Calculated properties

formula & symmetry & system & theory & remark & electron affinity [eV] & measured \\
\hline
Hg3AsSe4I & P6_3mc, hexagonal & 2D sheet, 1 layer & DFT (LDA) & doubtful & 4.23 & - \\
ZnMgO2 & R3m, rhombohedral & (11-20) slab, 8.1 Å film & PBE+D3(BJ) & - & 3.65 & - \\
PbLiOI & C2/m, monoclinic & (010) slab, 4.1 Å film & DFT (PBE) & - & 2.19 & - \\
zincblende cadmium selenide & F-43m, cubic & (110) slab, 17.2 Å film & RPBE & - & 4.39 & CdSe (hexagonal, P63mc): electron affinity 4.95 eV \\
rhombohedral boron nitride & - & 2D sheet, 1 layer & DFT (LDA) & - & 1.48 & BN (cubic, F-43m): electron affinity -0.3 eV \\
SnGe & F-43m & (110) surface, 6.5 Å film, hydrogen-capped & DFT (PBEsol) & - & 3.67 & - \\
SnPbSTe & R3m, rhombohedral & (11-20) slab, 6.5 Å film & PW91 & - & 4.02 & - \\
WSSe & - & neutral S monovacancy in a sheet, 36-atom cell & AM05 & doubtful & 4.43 & - \\